indium monosulfide in P4_2/m, no. 84, element: In | PBEsol, harmonic | root-mean-square displacement of In along one axis at 298 K by PBEsol: 0.137 Å